Computed values

crystal & symmetry & method & remark & mixing enthalpy with respect to P4/mmm BaCa4Zn and P4/mmm BaCa4Cd [meV/atom] \\
\hline
CdZnCa8Ba2 & No. 139 & LDA & doubtful: it includes the strain energy of another functional's geometry & 3.256 \\